SevenNet-0 (machine-learned potential) run on BaHfO₂S (P4/mmm) finished: atomic volume = 18.2 Å³/atom
GGA-PBEsol run on ThFe2H2 (P6/mmm) finished: atomic volume = 11.1 Å³/atom